Computed values

K4NaAt5 (R-3m), neutral At vacancy (site 2 of 3), 30-atom cell; r²SCAN (remark: doubtful: the moment doesn't fit the electron count, so bands are partly filled on this k-mesh); total spin magnetic moment of the cell 0.799 μB; highest spin moment of any atom 0.021 μB
pyrite-type palladium dinitride (Pa-3), Lu_Pd, site fraction 1/8; SCAN (remark: doubtful: it includes the strain energy of another functional's geometry); substitution energy -3.5 eV
fergusonite yttrium orthoniobate, H_O (4-fold site), site fraction 1/16; SCAN (remark: doubtful: it includes the strain energy of another functional's geometry); substitution energy 5.3 eV
Lu2 O7 Zr2 (C2/m), (110) surface plane, 10.9 Å slab; HISS; calculated Eg (direct) 5.767 eV